Simulation summary

At the MACE-MPA-0 (machine-learned potential) level, the (10-11) face of SnCu2P2 [P-3m1, trigonal] (8.8 Å thick film) shows a surface energy of 0.38 J/m2.
At the DFT-LDA level, the (110) face of Ga2Ag7Au2 [C2/m, monoclinic] (13.9 Å thick film) (remark: doubtful: it includes the strain energy of another functional's geometry) shows a surface energy of 1.24 J/m2.
According to r²SCAN, the (100) face of iridium monosilicide (IrSi) [P21/c, monoclinic] (16.8 Å thick film) has a surface energy of 1.76 J/m2.
According to EAM (force field), the (010) face of Ni2Pt3Co [Cmmm, orthorhombic] (11.4 Å thick film) has a surface energy of 2.51 J/m2.
According to HSE, the (100) face of Rh3FeSc4 [I4/mmm, tetragonal] (6.7 Å thick film) (remark: doubtful: it includes the strain energy of another functional's geometry) has a surface energy of 1.57 J/m2.
At the GGA-PBEsol level, the (100) face of In2AgAu2 [Pmmn, orthorhombic] (9.2 Å thick film) shows a surface energy of 0.79 J/m2.
At the GGA-PBEsol level, the (11-20) face of Zn3MgSSe3 [P3m1, trigonal] (7.9 Å thick film) shows a surface energy of 0.37 J/m2.
At the PET-MAD-S 1.6 (machine-learned potential) level, the (001) face of AgNa2Cl3 [I4/mmm, tetragonal] (8.3 Å thick film) shows a surface energy of 0.20 J/m2.
According to DFT-LDA, the (001) face of HgTl2SiTe4 [I-42m, tetragonal] (14.0 Å thick film) (remark: doubtful: it includes the strain energy of another functional's geometry) has a surface energy of 0.68 J/m2.
At the HSE level, the (11-20) surface of Hf3NbAl2C2 [P3m1] (4.8 Å film) (remark: doubtful: it includes the strain energy of another functional's geometry) shows a surface energy of 2.54 J/m2.
According to HSE, the (110) face of Zn2CdRb2O4 [C2/m, monoclinic] (6.5 Å thick film) (remark: doubtful: the reference from which the result counts may be unsound) has a surface energy of 0.43 J/m2.
At the GGA-PBEsol level, the (101) surface of Sc4TiIn5 [P4/mmm] (9.3 Å film) shows a surface energy of 1.44 J/m2.
At the optB86b-vdW level, the (001) surface of NbRhPt3 [Cmcm] (7.7 Å film) (remark: doubtful: it includes the strain energy of another functional's geometry) shows a surface energy of 2.68 J/m2.
According to vdW-DF3-opt2, the (010) face of CaSr5O6 [C2/m, monoclinic] (16.1 Å thick film) (remark: doubtful: it includes the strain energy of another functional's geometry) has a surface energy of 1.32 J/m2.
At the SOGGA level, the (100) face of Ag4Au4Pt [I4/mmm, tetragonal] (8.5 Å thick film) (remark: doubtful: it includes the strain energy of another functional's geometry) shows a surface energy of 1.36 J/m2.
According to r2SCAN+SOC, the (100) face of AlRuZr [Cmcm, orthorhombic] (8.2 Å thick film) (remark: doubtful: it includes the strain energy of another functional's geometry) has a surface energy of 2.06 J/m2.